First-principles data

r2SCAN+rVV10 gives LaTe2 (Pma2) a mean Bader charge (La) of 1.71 e and a mean Bader charge (Te) of -0.86 e.
r²SCAN predicts that BaCu3Ge2 (C2/m, No. 12) has an absorption of a small sphere in water (400 to 700 nm) of 20 μm²/μm³ and an absorption of a small sphere in water (700 to 1350 nm) of 5.9 μm²/μm³.
r2SCAN+rVV10 predicts that La3ScSe4 (Cmmm, No. 65) has a permittivity at 633 nm (ε1) of -1.6 and a permittivity at 633 nm (ε2) of 2.4.
r²SCAN gives CuZnP (R3m, No. 160) a field gradient Vzz (Cu) of 8.36 ×10²¹ V/m², a field gradient's asymmetry (Cu) of 0.00, a quadrupole coupling size (Cu) of 44.5 MHz, a highest NQR line (Cu) of 22.2 MHz, a field gradient Vzz (Zn) of -3.46 ×10²¹ V/m² and a field gradient's asymmetry (Zn) of 0.01.